Compound & Space group & System & Functional & Remark & Result \\
\hline
formation of the I⁺ fragment ion from gaseous RuI(CO)$_{3}$⁺ by neutral loss of Ru(CO)$_{3}$ & - & - & ωB97M-V//ωB97X-D3(BJ) & not checked against measurements; includes a large, rough spin-orbit shift & D(0 K) 4.95 eV \\
clean α-Al$_{2}$O$_{3}$(0001) & - & surface Al atom (bonded to 3 O, and to C of the adsorbate; 0.4 Å above the adsorbate-free surface's top heavy atom) beside intact adsorbed ZnEt2, adsorbed at an areal density of 0.73/nm² & r2SCAN+rVV10 & at best metastable, as a reacted form is lower & minimum Al–O bond length 1.72 angstrom; max. Al-O bond distance 1.77 angstrom; Al(surface)-C(adsorbate) bond distance 2.13 angstrom \\
the aqueous oxidation of the Ge-Ge bond of GeF3-GeH3 (a cluster model of germanium) by peracetic acid & - & 3 further explicit waters, etchant at 1 mol/L, an alternative to the lowest path found, multistep oxidation & ωB97M-V/C-PCM//B3LYP-D4 & this method missed its lab check; ωB97M-V's barriers for Ge and SiGe are far above those from measured etch rates & largest free energy barrier at 25 °C measured from the reactants or any preceding minimum 81.6 kJ mol⁻¹ \\
reaction of adsorbed H$_{2}$ with adsorbed F to give adsorbed HF and adsorbed H on the Si-terminated (10-12) surface of TaSi$_{2}$ & - & - & RPBE//rev-vdW-DF2 & not checked against measurements & reaction energy with each species adsorbed separately 0.73 eV \\
3C-SiC & F-43m & Sc on C's site & HSE06 + a hydrogenic model with r2SCAN's band mass & less sure for a partly filled d or f shell; not checked against measurements & donor level (+1/0) above E$_{v}$ 2.19 eV; donor level (+1/0) below E$_{c}$ 0.04 eV \\
amorphous phase of InGaZnO$_{4}$ (3 K/ps quench) & - & Ga atom (bonded to 4 O; to 5 O without the defect; 2.73 Å from the defect) at interstitial H (charge -1; as H on metal; nearest metals In at 1.7 Å, Zn at 2.5 Å, Ga at 2.7 Å, Ga at 2.7 Å and Ga at 3.6 Å) & r²SCAN & not checked against measurements; a learned potential made the glass; usually not the lowest form at this charge; includes a lasting rearrangement of the glass; without the cell's charged background, about 0.2 eV higher per unit of positive charge; with the core hole its sign may differ & initial-state ΔBE(Ga 1s) vs. the Ga mean in the defect-free film -0.46 eV; change in the atom's initial-state Ga 1s binding energy on introducing the defect -0.62 eV \\
gaseous TaCl3(OEt) & - & name: trichloro(ethoxo)tantalum & ωB97M-V without VV10//ωB97X-D3(BJ) & - & net dipole moment 3.86 D \\
solid-phase SiBr$_{4}$ & - & molecular crystal, sp. gr. P21/c, Z(primitive) = 4 & r2SCAN+rVV10//rev-vdW-DF2 & the same calculation in rev-vdW-DF2 missed its lab check on differences between like compounds; melting and decomposition are ignored & log10(p$_{vap}$/Pa) at -50 °C 0.6; log10(p$_{vap}$/Pa) at 0 °C 2.9; log10(p$_{vap}$/Pa) at 25 °C 3.8; log10(p$_{vap}$/Pa) at 50 °C 4.5; sublimation temperature T$_{sub}$ at a vapour pressure of 1 mmHg 254 K \\
ordered Si$_{0.5}$Ge$_{0.5}$ & F-43m & primary Ge recoil, primary knock-on atom with 4 bonds to Si, initial kinetic energy 24.8 eV, directed along [0.75 0.4 1], 54° from head-on with a bonded neighbor, aimed 1.3 Å wide of the Ge atom 3.7 Å ahead, one 144-atom simulation at 0 K & r2SCAN molecular dynamics & - & excess potential energy over the defect-free crystal at t = 668.17 fs 12.83 eV \\
stepped Mo(321) with one Mo atom at a depth of 2.3 Å replaced by Ge & - & - & RPBE on rescaled rev-vdW-DF2 geometries & the same calculation in rev-vdW-DF2 missed its lab check on pure metals & E$_{f}$(Ge_Mo) with respect to solid Ge and Mo 0.29 eV; energy change on moving the impurity to this site from an equivalent site 4.0 Å below the surface 0.11 eV \\
bare TiN(100) vs. amorphous SiO$_{2}$ (4.1 OH nm⁻²) & - & initial uptake of (1-ethyl-1,4-cyclohexadiene)(ethylbenzene)ruthenium after the inhibitor ethanol (100 Pa; a layer with a one-molecule gap in each cell wherever it stays), at 10 Pa precursor & transition-state theory on rev-vdW-DF2//r2SCAN+rVV10 (no better than guessing on published processes) & this method missed its lab check on sticking probabilities; first steps on ideal surfaces, not a film's selectivity; one patch of a glass that a learned potential made; the limits are for a further step that takes 1 s or no time; the reference surface relaxed to a lower form; the slab has a lower form; this approach missed its lab check on selectivity; uptake on SiO2 is rough; uptake on TiN(100) may be too low & lower bound on log₁₀(r_TiN(100)/r_SiO$_{2}$) at 150 °C -48.7; lower bound on log₁₀(r_TiN(100)/r_SiO$_{2}$) at 250 °C -39.4; lower bound on log₁₀(r_TiN(100)/r_SiO$_{2}$) at 350 °C -32.9; upper-bound log10 uptake-rate ratio TiN(100)/SiO$_{2}$ at 150 °C -42.6; upper-bound log10 uptake-rate ratio TiN(100)/SiO$_{2}$ at 250 °C -31.6; upper-bound log10 uptake-rate ratio TiN(100)/SiO$_{2}$ at 350 °C -25.7 \\
La2TeI2 & R-3m & r2SCAN structure & LAK & without dispersion, so weakly bound layers or chains may lie too far apart & (ρ₀λ)_a, constant mean free path 24.7 ×10⁻¹⁶ Ω m²; (ρ₀λ)_c, constant mean free path 7280 ×10⁻¹⁶ Ω m²; ratio λ/⟨σ⟩ of mean free path to direction-averaged conductivity (constant λ) 36.9 ×10⁻¹⁶ Ω m² \\